Computed values

Q: What does r²SCAN+rVV10 give for a rutile-type TiO2–SiO2 superlattice with (100) interfaces (alternating 3 and 3 cation layers, stress-free, space group P2/m) (remark: not checked against measurements)?
A: The VBM O fraction is 0.99, the normalized projection of the CBM onto Ti atoms is 0.88 and the normalized projection of the CBM onto O atoms is 0.10.

Task: estimate the r²SCAN+rVV10 result for a rutile-type TiO2–GeO2 superlattice with (100) interfaces (2 and 1 cation planes in turn, stress-free, space group Pnnm) (remark: not checked against measurements).
Answer: VBM O fraction 0.98, normalized projection of the CBM onto Ti atoms 0.84, normalized projection of the CBM onto Ge atoms 0.08 and normalized projection of the CBM onto O atoms 0.08